Computed values

Formula; Space group; Functional; Cell parameter a [Å]; Lattice parameter b [Å]; c [Å]
orthorhombic HfW2TiO8; Cmm2, no. 35; r²SCAN; 6.822; 6.854; 5.858